- baddeleyite-type hafnium oxide, Si–Li defect pair (Si_Hf–Li_i), charge 0, spin 1/2, about C1 symmetry, nucleus: O with 1 Si at 1.64 Å and 2 Hf at 2.10 to 2.18 Å, 1.64 Å from the atom with the most spin: HSE (remark: this charge is never the stable one) principal component of A(¹⁷O) with the smallest absolute value -31.3 MHz, principal component of A(¹⁷O) with the second-largest magnitude -32.1 MHz, ¹⁷O principal hyperfine coupling constant (largest in magnitude) -60.2 MHz, core spin-polarisation contribution to A_iso(¹⁷O) 6.98 MHz